Formula & Space group & System & expt. & Method & Calculated E$_{gap}$ [eV] \\
\hline
BaNbSbO$_{6}$ & Cm & - & - & HSE & 4.7 \\
FeCo$_{2}$NiB$_{2}$ (iron cobalt nickel boride) & Fmm2 & - & - & HISS & 0.0 \\
orthorhombic silicon(IV) selenide & Ibam & - & SiSe2 (phase not stated): band gap 2.4 eV & r2SCAN+D3(BJ) & 2.1 \\
ZrSn$_{2}$O$_{6}$ (zirconium tin oxide) & P$\bar{3}$1m & on the lattice of ZrGe2O6 & - & HSE & 6.7 \\
ordered Ga$_{0.5}$Al$_{0.5}$Sb & P2$_{1}$/m & - & - & TPSSh & 0.6 \\
ordered Mg$_{2}$Si$_{0.5}$Ge$_{0.5}$O$_{4}$ & P3m1 & - & - & LDA & 4.0 \\
KTaO3 & Amm2 & - & KTaO3 (cubic perovskite, Pm-3m): band gap 3.65 eV (77 K, second of two analyses of same data, Faraday effect) & HSE & 3.5 \\
hexagonal cadmium(II) sulfide & - & at 6 GPa & CdS (wurtzite, P63mc) at ambient pressure: band gap 2.42 eV (at Γ) & HSE & 2.2 \\